First-principles data

crystal & system & theory & remark & result \\
\hline
polar o-Hf$_{0.5}$Zr$_{0.5}$O$_2$ with 12.5% of the cations replaced by Y and 3.12% of the O sites left vacant as compensation & biaxially strained (+2%) (001) film, single Hf$_{14}$Zr$_{14}$Y$_4$O$_{62}$ SQS, coherent polarization reversal by exchange of the polar and nonpolar spacer layers & r2SCAN+rVV10 & - & volume per cation site (at the transition state) 35.11 Å³; computed band gap (at the transition state) 4.31 eV \\
wz-AlN:Ga,La with 4.17% Ga and 4.17% La as percentages of all cation sites & zero stress, single Al$_{44}$Ga$_2$La$_2$N$_{48}$ SQS, homogeneous polarization switching via the nonpolar h-BN-like phase & r2SCAN+rVV10 & - & volume per cation site (at the transition state) 20.46 Å³; c/a ratio (at the transition state) 1.278; computed band gap (at the transition state) 3.14 eV \\
h-BN-like Zn$_{0.67}$Mg$_{0.33}$O with 2.08% Zr and 2.08% compensating vacancies on the cation sublattice, constrained to be planar & σ = 0, single SQS configuration, Zn$_{30}$Mg$_{16}$ZrO$_{48}$ & r2SCAN+rVV10 & - & volume per cation site 22.40 Å³; c/a ratio 1.274 \\
layered hexagonal (held flat) Al0.67Sc0.33N with Mg on 4.17% of the cation sites and Si on 4.17% of the cation sites & stress-free, one quasi-random Al28Sc16Si2Mg2N48 cell & r2SCAN+rVV10 & - & volume per cation site 21.84 Å³; c/a ratio 1.241 \\
layered hexagonal phase of ZnO with a cadmium cation fraction of 8.33%, constrained to stay flat & epitaxially strained to the (0001) plane of the wurtzite phase at -3% biaxial strain, single Zn$_{44}$Cd$_4$O$_{48}$ SQS & r2SCAN+rVV10 & - & volume per cation site 24.40 Å³; c/a ratio 1.787; mean in-plane stress (positive if tensile) -9.9 GPa \\
wz-GaN:Mg,Ta with 4.17% Mg and 2.08% Ta as percentages of all cation sites & cell relaxed to zero stress, single Ga$_{45}$Mg$_2$TaN$_{48}$ SQS, lowest-energy polarization inversion path found with no imposed uniformity, 48 f.u. & r2SCAN+rVV10 & - & volume per cation site (at the transition state) 23.42 Å³; c/a ratio (at the transition state) 1.645; computed band gap (at the transition state) 2.13 eV \\
layered hexagonal phase of GaN containing calcium at 25% and tin at 25% of the cation sites, constrained to stay flat & σ = 0, single SQS configuration, Ga$_{24}$Ca$_{12}$Sn$_{12}$N$_{48}$ & r2SCAN+rVV10 & - & volume per cation site 26.24 Å³; c/a ratio 1.312 \\
polar o-HfO$_2$ with 6.25% of the cations replaced by Er and 1.56% of the O sites left vacant as compensation & (111) thin film, +2% epitaxial strain, one Hf$_{30}$Er$_2$O$_{63}$ SQS supercell, lowest unconstrained path found for ferroelectric switching of 32 f.u. & r2SCAN+rVV10 & the saddle is unconfirmed; 4f levels left out & volume per cation site (at the transition state) 33.94 Å³; computed band gap (at the transition state) 4.38 eV \\
polar orthorhombic Hf$_{0.5}$Zr$_{0.5}$O$_2$ with Sn substituting for 6.25% of the cations & (111) film, equibiaxial strain -2%, one SQS realization, cell contents Hf$_{15}$Zr$_{15}$Sn$_2$O$_{64}$ & r2SCAN+rVV10 & - & volume per cation site 32.70 Å³; mean polar displacement of the anions from their fluorite sites 0.298 Å; mean in-plane stress (positive if tensile) -8.6 GPa \\
wz-GaN:Li,Ti with 8.33% Li and 16.7% Ti as percentages of all cation sites & cell relaxed to zero stress, single Ga$_{36}$Ti$_8$Li$_4$N$_{48}$ SQS, lowest-energy polarization inversion path found with no imposed uniformity, 48 f.u. & r2SCAN+rVV10 & - & volume per cation site (at the transition state) 23.36 Å³; c/a ratio (at the transition state) 1.616; computed band gap (at the transition state) 1.41 eV \\
polar o-HfO$_2$ with 6.25% of the cations replaced by Ca and 3.12% of the O sites left vacant as compensation & biaxially strained (-2%) (001) film, single Hf$_{30}$Ca$_2$O$_{62}$ SQS, coherent polarization reversal by exchange of the polar and nonpolar spacer layers & r2SCAN+rVV10 & - & volume per cation site (at the transition state) 32.51 Å³; computed band gap (at the transition state) 4.32 eV \\
h-BN-like Zn$_{0.67}$Mg$_{0.33}$O with 2.08% Ce and 2.08% compensating vacancies on the cation sublattice, constrained to be planar & σ = 0, single SQS configuration, Zn$_{30}$Mg$_{16}$CeO$_{48}$ & r2SCAN+rVV10 & - & volume per cation site 22.26 Å³; c/a ratio 1.260 \\
wurtzite ZnO with Li on 8.33% of the cation sites and B on 8.33% of the cation sites & stress-free, one quasi-random Zn40Li4B4O48 cell, uniform polarization reversal through the layered hexagonal structure & r2SCAN+rVV10 & - & volume per cation site (at the transition state) 21.75 Å³; c/a ratio (at the transition state) 1.340; computed band gap (at the transition state) 1.31 eV \\
wurtzite Zn$_{0.67}$Mg$_{0.33}$O:Sc with 8.33% cation-site substitution and 4.17% of cation sites vacant for charge compensation & σ = 0, single SQS configuration, Zn$_{26}$Mg$_{16}$Sc$_4$O$_{48}$ & r2SCAN+rVV10 & - & volume per cation site 23.43 Å³; c/a ratio 1.504; mean internal parameter u 0.4117 \\
polar o-phase (Pca21) ZrO$_2$ containing uncompensated O vacancies at a site concentration of 3.12% & (111)-oriented film under -2% in-plane biaxial strain, Zr$_{32}$O$_{62}$ cell, homogeneous polarization reversal in which the polar layers become spacers and the spacers become polar & r2SCAN+rVV10 & - & volume per cation site (at the transition state) 33.42 Å³; computed band gap (at the transition state) 1.44 eV \\
polar o-HfO$_2$ with 12.5% of the cations replaced by Y and 3.12% of the O sites left vacant as compensation & (111) thin film, -2% epitaxial strain, one Hf$_{28}$Y$_4$O$_{62}$ SQS supercell, lowest unconstrained path found for ferroelectric switching of 32 f.u. & r2SCAN+rVV10 & - & volume per cation site (at the transition state) 32.96 Å³; computed band gap (at the transition state) 3.83 eV \\
B1-phase AlN with Ga occupying 16.7% and Lu occupying 16.7% of cation sites & σ = 0, single SQS configuration, Al$_{32}$Ga$_8$Lu$_8$N$_{48}$ & r2SCAN+rVV10 & - & volume per cation site 18.72 Å³ \\
polar o-HfO$_2$ with 6.25% of the cations replaced by Nd and 1.56% of the O sites left vacant as compensation & (001) film with ε$_{xx}$ = ε$_{yy}$ = 0% in the film plane, one Hf$_{30}$Nd$_2$O$_{63}$ SQS supercell, homogeneous reversal via space group Pbcm, O atoms traversing the cation planes & r2SCAN+rVV10 & 4f levels left out & volume per cation site (at the transition state) 33.04 Å³; computed band gap (at the transition state) 3.88 eV \\
layered hexagonal phase of AlN containing lithium at 12.5% and tantalum at 12.5% of the cation sites, constrained to stay flat & σ = 0, single SQS configuration, Al$_{36}$Li$_6$Ta$_6$N$_{48}$ & r2SCAN+rVV10 & - & volume per cation site 20.55 Å³; c/a ratio 1.264 \\
P42/nmc-phase HfO$_2$ whose cation sites are 12.5% Sc and whose O sites are 3.12% vacant, the vacancies compensating the dopant & in-plane lattice fixed to the polar phase's (001) plane at 0% biaxial strain, most stable orientation of this phase, one Hf$_{28}$Sc$_4$O$_{62}$ special quasirandom structure & r2SCAN+rVV10 & the tetragonal cell is distorted, and is tetragonal only on average & volume per cation site 33.09 Å³; mean in-plane stress (positive if tensile) 0.6 GPa \\
wz-Al$_{0.75}$Sc$_{0.25}$N:Zn,Ti with 8.33% Zn and 8.33% Ti as percentages of all cation sites & cell relaxed to zero stress, single Al$_{28}$Sc$_{12}$Ti$_4$Zn$_4$N$_{48}$ SQS, lowest-energy polarization inversion path found with no imposed uniformity, 48 f.u. & r2SCAN+rVV10 & - & volume per cation site (at the transition state) 23.17 Å³; c/a ratio (at the transition state) 1.515; computed band gap (at the transition state) 1.92 eV \\
P42/nmc-phase ZrO$_2$ whose cation sites are 12.5% Sc and whose O sites are 3.12% vacant, the vacancies compensating the dopant & in-plane lattice fixed to the polar phase's (001) plane at 0% biaxial strain, most stable orientation of this phase, one Zr$_{28}$Sc$_4$O$_{62}$ special quasirandom structure & r2SCAN+rVV10 & - & volume per cation site 33.59 Å³; mean in-plane stress (positive if tensile) 1.6 GPa \\
Pca21-phase ZrO$_2$ with calcium on 3.12% of its cation sites, 1.56% of its O sites vacant to compensate and a further 3.12% vacant without compensation & 0 GPa, one Zr$_{31}$CaO$_{61}$ quasirandom supercell, spatially uniform +P to −P switching, tetragonal pathway & r2SCAN+rVV10 & - & volume per cation site (at the transition state) 33.97 Å³; computed band gap (at the transition state) 1.40 eV \\
polar orthorhombic (Pca21) HfO$_2$ with S on 1.56% of the anion sites & crossing pathway (O through the cation planes, via Pbcm), uniform ferroelectric switching in a Hf$_{32}$O$_{63}$S supercell at zero stress & r2SCAN+rVV10 & - & volume per cation site (at the transition state) 32.65 Å³; computed band gap (at the transition state) 4.14 eV \\
polar orthorhombic (Pca21) ZrO2 with Al on 6.25% of the cation sites and compensating vacancies on 1.56% of the O sites, with the dopants filling adjacent cation planes in turn, normal to the polar phase's c axis & stress-free, Zr30Al2O63 cell, uniform polarization reversal with oxygen crossing the cation planes, through Pbcm & r2SCAN+rVV10 & - & volume per cation site (at the transition state) 32.81 Å³; computed band gap (at the transition state) 4.27 eV \\
polar o-HfO$_2$ co-doped on the cation sublattice with Si (6.25%) and Sn (6.25%) & zero stress, single Hf$_{28}$Si$_2$Sn$_2$O$_{64}$ SQS, homogeneous polarization switching via Pbcm, O ions crossing the cation planes & r2SCAN+rVV10 & the polar phase is strongly distorted & volume per cation site (at the transition state) 32.37 Å³; computed band gap (at the transition state) 4.14 eV \\
wurtzite GaN with Gd on 33.3% of the cation sites & (0001) film at +3% biaxial strain, one quasi-random Ga32Gd16N48 cell, uniform polarization reversal through the layered hexagonal structure & r2SCAN+rVV10 & 4f levels left out & volume per cation site (at the transition state) 26.63 Å³; c/a ratio (at the transition state) 1.427; computed band gap (at the transition state) 1.50 eV \\
Hf$_{0.5}$Zr$_{0.5}$O$_2$ + 3.12 at.% Ba (cation basis), orthorhombic Pbca, antipolar, with 1.56% of O sites empty to balance the dopant charge & in-plane lattice fixed to the polar phase's (111) plane at +2% biaxial strain, most stable orientation of this phase, one Zr$_{16}$Hf$_{15}$BaO$_{63}$ special quasirandom structure & r2SCAN+rVV10 & - & volume per cation site 34.60 Å³; mean in-plane stress (positive if tensile) 7.6 GPa \\
polar orthorhombic ZrO$_2$ with Ce substituting for 12.5% of the cations & in-plane lattice fixed to the polar phase's (001) plane at +2% biaxial strain, most stable orientation of this phase, one Zr$_{28}$Ce$_4$O$_{64}$ special quasirandom structure & r2SCAN+rVV10 & - & volume per cation site 35.64 Å³; mean in-plane stress (positive if tensile) 5.7 GPa \\
non-polar orthorhombic (Pbcn) Hf0.5Zr0.5O2 with Mg on 3.12% of the cation sites and Ta on 6.25% of the cation sites & stress-free, one quasi-random Zr15Hf14Ta2MgO64 cell & r2SCAN+rVV10 & - & volume per cation site 36.33 Å³ \\
polar o-HfO$_2$ co-doped on the cation sublattice with Mg (6.25%) and Mo (6.25%) & 0 GPa, one Hf$_{28}$Mg$_2$Mo$_2$O$_{64}$ quasirandom supercell, spatially uniform +P to −P switching, tetragonal pathway & r2SCAN+rVV10 & the tetragonal structure is distorted & volume per cation site (at the transition state) 33.23 Å³; computed band gap (at the transition state) 2.45 eV \\
polar orthorhombic (Pca21) ZrO2 with Ba on 3.12% of the cation sites and W on 3.12% of the cation sites & stress-free, one quasi-random Zr30BaWO64 cell, lowest unconstrained path found for polarization reversal in 32 formula units & r2SCAN+rVV10 & - & volume per cation site (at the transition state) 34.68 Å³; computed band gap (at the transition state) 3.35 eV \\